- Ir(111)-(2×2) with 0.25 ML of O in fcc sites, Cl atom (bonded to Ir of the surface) of reacted Cl2 (split into 2 × Cl (on Ir)), coverage = 0.98/nm2: PBEsol ΔSCF on r²SCAN+rVV10 geometries (remark: other products may be lower) Cl 2p3/2 core-electron binding energy (CEBE) from EF on a scale anchored to one measured line 197.01 eV
- gas-phase dissociative electron capture by [BF₃(thf)] producing a free F atom and [BF₂(thf)]⁻ in the form of a weakly bound ion–molecule complex, thf: tetrahydrofuran: r²SCAN-D4//ωB97X-D3(BJ) (remark: not checked against measurements) Eth (thermochemical, 0 K) 6.64 eV
- isolated neutral Ca–Xe atom pair, lowest potential curve found, separated-atom asymptote set to zero: scalar-relativistic Hartree-Fock (remark: not checked against measurements) interaction energy at a separation of 1.2 Å 101.9 eV, interaction energy at a separation of 1.3 Å 74.46 eV, interaction energy at a separation of 1.4 Å 55.14 eV, interaction energy at a separation of 1.5 Å 41.30 eV, interaction energy at a separation of 1.6 Å 30.63 eV, interaction energy at a separation of 1.8 Å 17.08 eV
- Ca and Zr co-doped wurtzite AlN (16.7% and 16.7% of cation sites, respectively), (0001)-oriented film at -2% biaxial strain, single Al₃₂Ca₈Zr₈N₄₈ special quasirandom structure: r²SCAN+rVV10 (remark: not checked against measurements) longitudinal wave velocity along the c axis at constant electric displacement 8.60 km s⁻¹